Calculations on WMgN<sub>2</sub> in R3m, rhombohedral with a learned potential, quasi-harmonic to first order, on a structure that the potential relaxed and DFT didn't yield an axial thermal expansivity (1/c)(dc/dT) at 300 K from an ML potential of 5.3 ppm/K.
With a learned potential, quasi-harmonic to first order, on a structure that the potential relaxed and DFT didn't, we obtain for IrRh<sub>4</sub>Zr in P4/mmm, tetragonal an axial thermal expansivity (1/c)(dc/dT) at 300 K from an ML potential of 6.6 ppm/K.
Calculations on L12 Ir<sub>3</sub>Zr with a learned potential, quasi-harmonic to first order, on a structure that the potential relaxed and DFT didn't yield an axial thermal expansivity (1/c)(dc/dT) at 300 K from an ML potential of 6.6 ppm/K.